Simulation summary

SrCuP (space group P63/mmc) by GGA-PBEsol => electronic density of states near the Fermi level (within about 0.4 eV) 0.161 states/eV per atom
WMoCuAl5 (space group P4/mmm), Ge(Al) (next to 6 Al, 2 Cu, 2 Mo and 2 W), Ge doping level: 10% by GGA-PBE => electronic density of states near the Fermi level (within about 0.4 eV) 0.244 states/eV per atom
Ti4AlN5 (space group R-3m), O(N) (site 1 of 3), O doping level: 20% by vdW-DF-cx => electronic density of states near the Fermi level (within about 0.4 eV) 0.339 states/eV per atom
ZrTiSi2 (space group P21/m), Zn(Si) (next to 2 Si, 4 Ti and 3 Zr), +1% biaxial strain in the (100) plane (indexed on the ordered cell), 25% Zn doping by GGA-PBE => electronic density of states near the Fermi level (within about 0.4 eV) 0.599 states/eV per atom
Cu (space group Fm-3m) by GGA-PBE => electronic density of states near the Fermi level (within about 0.4 eV) 0.326 states/eV per atom
TaNbW2S8 (space group P1) by PBE+D3(BJ) => electronic density of states near the Fermi level (within about 0.4 eV) 0.414 states/eV per atom
RhAl2 (space group Fm-3m) by r²SCAN => electronic density of states near the Fermi level (within about 0.4 eV) 0.397 states/eV per atom
La10Sn6ICl (space group P-31m) by LDA => electronic density of states near the Fermi level (within about 0.4 eV) 0.873 states/eV per atom